Computed values

compound  symmetry  case  method  remark  result
monoclinic hafnium oxide  P2_1/c, monoclinic  pair made of interstitial H and a Nb substitutional on Hf, net spin 0 μB at charge 0 and 1 μB at charge -1  DD-r2SCAN  such values missed their lab check  relaxation energy in charge state 0, from the equilibrium geometry of charge state -1 0.95 eV; electron–phonon coupling strength (Huang–Rhys factor) in charge state 0, from the geometry of charge state -1 18; effective phonon frequency ħΩ for charge state 0 in the 0/-1 configuration coordinate diagram 46 meV; relaxation energy in charge state -1, from the equilibrium geometry of charge state 0 0.95 eV; electron–phonon coupling strength (Huang–Rhys factor) in charge state -1, from the geometry of charge state 0 18; effective phonon frequency ħΩ for charge state -1 in the 0/-1 configuration coordinate diagram 44 meV
wurtzite GaN  P63mc  As on N's site next to a vacancy of N, net spin 1 μB at charge +2 and 0 μB at charge +1  DFT (r2SCAN)  one charge is never the lowest (negative U); one charge would lose its carrier to a band; from an extrapolated curve; such values missed their lab check  relaxation energy in charge state +2, from the equilibrium geometry of charge state +1 0.48 eV; electron–phonon coupling strength (Huang–Rhys factor) in charge state +2, from the geometry of charge state +1 19
wurtzite aluminum nitride  P6_3mc, hexagonal  pair made of interstitial H and a Mg substitutional on Al, net spin 0 μB at charge 0 and 1 μB at charge -1, in a metastable form at charge -1  DD-r2SCAN  one charge is never the lowest (negative U); from an extrapolated curve; such values missed their lab check  relaxation energy in charge state -1, from the equilibrium geometry of charge state 0 1.99 eV
alpha-Al2O3  R-3c  interstitial Al, net spin 1 μB at charge 0 and 0 μB at charge -1, in a metastable form at charge -1  HISS  such values missed their lab check  relaxation energy in charge state 0, from the equilibrium geometry of charge state -1 1.74 eV; electron–phonon coupling strength (Huang–Rhys factor) in charge state 0, from the geometry of charge state -1 31; effective phonon frequency ħΩ for charge state 0 in the 0/-1 configuration coordinate diagram 49 meV; relaxation energy in charge state -1, from the equilibrium geometry of charge state 0 1.79 eV; electron–phonon coupling strength (Huang–Rhys factor) in charge state -1, from the geometry of charge state 0 30; effective phonon frequency ħΩ for charge state -1 in the 0/-1 configuration coordinate diagram 54 meV
α-quartz silica  P3_221, trigonal  pair made of a vacant O site and an Al substitutional on Si, net spin 0 μB at charge +1 and 1 μB at charge 0, in a metastable form at charge +1  DD-r2SCAN  it has rearranged away from the named sites; one charge is never the lowest (negative U); such values missed their lab check  relaxation energy in charge state +1, from the equilibrium geometry of charge state 0 3.26 eV; relaxation energy in charge state 0, from the equilibrium geometry of charge state +1 3.05 eV
diamond cubic silicon  Fd-3m, cubic  pair made of an In substitutional and an Al substitutional, net spin 0 μB at charge 0 and 1 μB at charge -1  HISS  such values missed their lab check  relaxation energy in charge state 0, from the equilibrium geometry of charge state -1 0.24 eV; electron–phonon coupling strength (Huang–Rhys factor) in charge state 0, from the geometry of charge state -1 13; effective phonon frequency ħΩ for charge state 0 in the 0/-1 configuration coordinate diagram 19 meV; relaxation energy in charge state -1, from the equilibrium geometry of charge state 0 0.31 eV; electron–phonon coupling strength (Huang–Rhys factor) in charge state -1, from the geometry of charge state 0 12; effective phonon frequency ħΩ for charge state -1 in the 0/-1 configuration coordinate diagram 26 meV